[r2SCAN+U+rVV10] Fe₂Mo₃O₁₂ (ferric molybdate) in #60: formation energy = -1.81 eV per atom [observed: Fe2Mo3O12 (P21/c): formation enthalpy -702 kcal/mol (298 K)]
[r2SCAN] Ta₃GaN in #221: formation energy = -0.36 eV per atom
[r2SCAN] Zn3As2O6 in P21/c: formation energy = -1.51 eV per atom
[r2SCAN] Sc₂Zr₃Ge₄ in #14: formation energy = -0.90 eV per atom
[r2SCAN] ZrCu in #8: formation energy = -0.14 eV per atom
[HSE06] Er2(SO4)3 in Pbcn: formation energy = -2.28 eV per atom
[r2SCAN] MgIn₅S₈ in #166: formation energy = -0.86 eV per atom
[r2SCAN] Ba₂Ge₃ in #63: formation energy = -0.61 eV per atom
[HSE06+D3] TlHClF in #46: formation energy = -1.38 eV per atom
[r2SCAN+rVV10] Bi₃MgO₆ in #148: formation energy = -1.52 eV per atom
[r2SCAN+rVV10] SiP₂O₇ (silicon pyrophosphate) in #176: formation energy = -2.54 eV per atom
[r2SCAN+U] KVO2(SO4) in P21/c: formation energy = -2.02 eV per atom
[r2SCAN] Ga₁₁O₁₅N in #1: formation energy = -1.94 eV per atom
[rev-vdW-DF2] GaSiTe in #166: formation energy = -0.19 eV per atom
[r2SCANh] GaAl₂P₃ in #9: formation energy = -0.69 eV per atom
[r2SCAN] YbSe₂ in #140: formation energy = -1.50 eV per atom
[PBE0] Hf₇SiO₁₆ in #1: formation energy = -3.47 eV per atom
[r2SCAN] SmNi₄As₂ in #136: formation energy = -0.64 eV per atom
[r2SCAN] TaNi₄P₂ in #136: formation energy = -0.59 eV per atom
[r2SCAN] La₂Pd₁₅Cd₂ in #166: formation energy = -0.45 eV per atom
[r2SCAN] Sc5Pt4Hg in R-3m: formation energy = -1.13 eV per atom
[r2SCAN+U] CuNiV₄O₁₂ in #2: formation energy = -2.04 eV per atom
[r2SCAN] AlGeO3 in P-31m: formation energy = -2.11 eV per atom
[r2SCAN0] SrMg₂O₃ in #71: formation energy = -2.92 eV per atom